Calculated properties

orthorhombic OsB2 (at 12 GPa) was studied in DFT (r2SCAN), where its longest center-to-vertex distance in the B coordination polyhedron equals 1.880 angstrom and its volumetric strain equals -3.387 %.

CoB (space group #62) (at 20 GPa) was studied in DFT (r2SCAN), where its longest center-to-vertex distance in the B coordination polyhedron equals 2.086 angstrom and its volumetric strain equals -5.273 %.

Ga3Al2BN6 (space group #8) (at 4 GPa) was studied in DFT (PBEsol), where its longest center-to-vertex distance in the B coordination polyhedron equals 1.766 angstrom and its volumetric strain equals -1.828 %.

Re3B (space group #63) (+1% uniaxial strain along [100]) was studied in DFT (PBE), where its longest center-to-vertex distance in the B coordination polyhedron equals 2.253 angstrom and its average lateral strain equals -0.309 %.